Calculated properties

Crystal  System  Theory  Remark  Result
an O vacancy with added H near the interface of amorphous SiO2 on amorphous InGaZnO4  2.2 Å into the amorphous InGaZnO4 from interface 1  TASK  one site in one model; a metastable level in HSE06; the glass itself may hold the carrier; the passivant doesn't stay bonded at the defect; includes a wider rearrangement of the stack; its depth differs with its charge; the same calculation in HSE06 missed its lab check  transition level above valence band of amorphous InGaZnO4 (+2/+1) 0.97 eV
O-vacancy defect near the interface of an amorphous Al2O3 film on amorphous InGaZnO4  layer: amorphous Al2O3, distance from interface 1: 4.3 Å, bonded atoms: 4 Al  TASK  one site in one model; one charge is only metastable; the same calculation in HSE06 missed its lab check  transition level above valence band of amorphous InGaZnO4 (+1/0) 3.37 eV